compound; space group; case; functional; remark; result
trigonal SnSi7; P3m1, no. 156; (0001) plane strained biaxially by +1%; PET-MAD-S 1.6 (machine-learned potential); -; "strain energy 2.355 meV per atom; mean in-plane stress σ_∥ (positive = tensile) 1.713 GPa"
CoPd; P3m1; +1% biaxial strain in the (11-20) plane; SevenNet-0 (machine-learned potential); -; "strain energy 2.027 meV per atom; mean in-plane stress σ_∥ (positive = tensile) 2.401 GPa"
tetragonal Ga3In2Sb5; I-4m2, no. 119; +2.4% (001) biaxial strain, out-of-plane dimension fixed; vdW-DF-cx; doubtful; strain energy 10.86 meV per atom
monoclinic Ga5InP6; Cm, no. 8; (001) plane strained biaxially by +1.5%; GFN1-xTB (tight binding); -; "strain energy 3.445 meV per atom; mean in-plane stress σ_∥ (positive = tensile) 1.591 GPa"
tetragonal TiSrO3; -; (001) plane strained biaxially by -0.75%; PET-OMat-S (machine-learned potential); -; "strain energy 1.313 meV per atom; mean in-plane stress σ_∥ (positive = tensile) -2.317 GPa"
VTiO4; -; 2D sheet, uniaxial strain of +0.75% in the sheet plane, transverse to the shortest primitive vector; CHGNet 0.3.0 (machine-learned potential); -; "strain energy 0.372 meV per atom; σ_2D (uniaxial, tensile positive) 0.564 N/m"
MoO3; -; 2D sheet, in-plane strain: +2%, biaxial; DFT (r2SCAN); -; "strain energy 5.825 meV per atom; mean in-plane 2D stress (positive = tensile) 2.773 N/m"
rhombohedral Al3InMg2O8; R-3m, no. 166; (10-10) plane strained biaxially by -3%; DFT-PBEsol; -; "strain energy 21.23 meV per atom; mean in-plane stress σ_∥ (positive = tensile) -10.93 GPa"
cubic Pd; Fm-3m, no. 225; (001) plane strained biaxially by +1%; PET-OMAD-S (machine-learned potential); -; "strain energy 0.607 meV per atom; mean in-plane stress σ_∥ (positive = tensile) 0.698 GPa"
W4Mo3; Fmm2; +2% uniaxial strain along [010]; EAM (force field); -; "strain energy 7.122 meV per atom; uniaxial normal stress (compression negative) 7.239 GPa"
BaCaCd4Sb4; P2/m; +4.5% uniaxial strain along [010]; DFT-PBE; -; "strain energy 10.25 meV per atom; uniaxial normal stress (compression negative) 2.299 GPa"
hexagonal GaInY2O6; P-6m2, no. 187; sheared by +3.6% between the [11-20] and [0001] axes; MACE-MPA-0 (machine-learned potential); -; "strain energy 4.719 meV per atom; stress in shear 3.044 GPa"
LaH3; Fm-3m; -1% uniaxial strain along [110]; DFT-PBE; -; "strain energy 0.137 meV per atom; uniaxial normal stress (compression negative) -0.402 GPa"
hexagonal Laves phase Os2Zr; -; (0001) plane strained biaxially by +1.2%; PET-MAD-S 1.6 (machine-learned potential); -; "strain energy 6.720 meV per atom; mean in-plane stress σ_∥ (positive = tensile) 5.231 GPa"
Ni10Zn3Si3; Amm2; +1.5% biaxial strain in the (010) plane, other dimensions held; MACE-MPA-0 (machine-learned potential); -; "strain energy 5.226 meV per atom; mean in-plane stress σ_∥ (positive = tensile) 4.703 GPa"
orthorhombic NbTi5; Pmm2, no. 25; (001) plane strained biaxially by -1%; PET-OMAD-S (machine-learned potential); -; "strain energy 2.204 meV per atom; mean in-plane stress σ_∥ (positive = tensile) -2.180 GPa"